Calculated properties

- Sc3In2N5 in Immm: DFT-LDA calculated band gap 0.92 eV
- SnZnSe2, sheet: GGA-PBEsol calculated band gap 1.25 eV